DFT results

Compound	Symmetry	Case	Theory	Remark	Result
ordered AuTe0.25Se0.25S1.5	P1	-	PBEsol	-	formation energy 0.1 eV per atom
RbBiH6	Pmmm	under 2.5 GPa	r²SCAN+D3(BJ)-ATM	-	density of states within about 0.2 eV of the Fermi level 0.183 states/eV per atom
SrAg2S2	I41/amd	+0.75% uniaxial strain parallel to [100]	vdW-DF-cx	-	calculated smallest direct gap 2.156 eV
Rb4NaInLi2Te4	I-42m	-	WC	-	calculated band gap 1.1 eV
Pt6Ni5Si	Cmmm	-	PBEsol	-	formation energy -0.2 eV per atom
ordered Cd0.5Zn0.5Se	P3m1	-	PBEsol	-	lattice constant a 4.128 Å; lattice constant c 6.838 Å; density 5.523 g/cm³; mean distance to the nearest neighbour 2.493 Å; shortest distance from Zn to its first shell of neighbours 2.440 Å; longest distance from Zn to its first shell of neighbours 2.495 Å
Sr2SH2	P-3m1	+2.25% shear, axes [1-100] and [0001]	sX-LDA	-	calculated band gap 2.2 eV
Ta5C4N	R-3m	-	HSE06	-	formation energy -0.8 eV per atom
ordered In0.375Ga0.5Al0.125As	Pm	-	HSE06	-	calculated smallest direct gap 0.699 eV; median energy of the optical transitions 4.442 eV
Pb3S2Te	P-3m1	P-3m1-ordered, unlike-pair fraction 17%	PBEsol	-	formation energy -0.5 eV per atom
Mn2Fe3Co3	R-3m	-	vdW-DF2	doubtful: it includes the strain energy of another functional's geometry	formation energy 0.2 eV per atom
hafnium germanate (HfGeO4)	Cmmm	-	MACE-MPA-0 (machine-learned potential)	-	lowest optical phonon at the zone centre (negative if imaginary) 134.4 cm⁻¹
Sr2NiO3Br	P4/nmm	in the Sr2NiO3Cl lattice	r²SCAN+rVV10	-	density of states within about 0.4 eV of the Fermi level 0.237 states/eV per atom; spin polarisation near the Fermi level 63.51 %; largest spin moment on one atom 0.928 μB
CSe2	P42/mnm	at 3 GPa, started as P42/mnm	r²SCAN+D3(BJ)	-	volume 24 Å³ per atom
La2YMn4Sn4	Immm	-	v2-sregTM	not the ground state	density of states within about 0.4 eV of the Fermi level 0.886 states/eV per atom; spin polarisation near the Fermi level -60.20 %; largest spin moment on one atom 3.731 μB
manganese selenide (MnSe)	P-3m1	+2% equibiaxial strain in (0001), other strain components zero	rev-vdW-DF2	-	magnetic moment 0.0 μB per atom
ordered Ta0.2Nb0.8P	R-3m	under 6 GPa	r2SCAN	-	volume 16 Å³ per atom
RbGaP	C2/m	-	PBEsol	-	electron effective mass 0.22 electron masses
YInOTe2	P4/nmm	-	MACE-MPA-0 (machine-learned potential)	-	lowest optical phonon at the zone centre (negative if imaginary) 18.89 cm⁻¹
orthorhombic PdSn	-	uniaxial strain ∥ [100]: +1.5%, transverse dimensions constant	PET-MAD-S 1.6 (machine-learned potential)	-	energy relative to the unstrained cell 1.864 meV/atom; uniaxial stress, positive in tension 2.010 GPa
Ga2S2Te	I41md	-	LAK	-	hole mass (harmonic mean over directions) 1.700 m_e
Dy2Pt5Si2	P4/mmm	-	PBEsol	-	formation energy -1.1 eV per atom
Co3Pd4Ni	Pmm2	-1% uniaxial strain parallel to [010]	r2SCAN	-	magnetic moment 1.0 μB per atom
Cs2Na2HfSe4	C222	-	LDA	-	calculated band gap 2.2 eV